First-principles data

According to DFT (r2SCAN), the (10-1) surface of Lu2ZrO5 in C2/c (another cut) (remark: may be polar) has a surface energy of 1.9 J/m².
At the r2SCAN+rVV10 level, a (001) slab of Sr₃NiZn₂ in Pnma (spin polarisation off) shows a surface energy of 0.7 J/m².
According to DFT-PBEsol, a (0001) slab of tetratin triphosphide in R3̄m has a surface energy of 0.4 J/m².
At the DFT (r2SCAN) level, a (221) slab of Nb₂CuSi₂ in P4/mbm shows a surface energy of 1.8 J/m².
At the r2SCAN+rVV10 level, a (133̄) slab of Cd₃Te₂Se in Cc shows a surface energy of 0.4 J/m².
At the DFT (r2SCAN) level, the (001) surface of Nb4V3 in Fmmm shows a surface energy of 2.1 J/m².
At the DFT (r2SCAN) level, a (111) slab of Ca₃Ni₄Ga₄ in I4̄3m (spin polarisation off) shows a surface energy of 1.3 J/m².
According to DFT (r2SCAN), a (100) slab of ordered Sn₀.₅Ge₀.₅O₂ in Cmmm has a surface energy of 1.4 J/m².